Simulation summary

Antisite disorder in Al3V (space group I4/mmm) (D022 structure, long-range order parameter 0.00, where 1 is ordered and 0 random, begun with parallel moments) was studied in PBEsol (remark: a cell changed shape, which a film might not allow), where its shortest V–V distance equals 2.48 Å, its d_min(V–Al) equals 2.56 Å and its shortest Al–Al distance equals 2.59 Å.